Calculated properties

DFT (r2SCAN) predicts that La2GdHfO5N [No. 36] has a G of 52 GPa and a Young's modulus of 139 GPa.

DFT (PBEsol) predicts that KMn8O16 [No. 85] has a G of 58 GPa and a Young's modulus of 153 GPa.

DFT (r2SCAN) gives Cs3Ga13As10 [No. 148] a G of 38 GPa and a Young's modulus of 91 GPa.

DFT (r2SCAN) gives NbO2Br [No. 85] a G of 16 GPa and a Young's modulus of 42 GPa.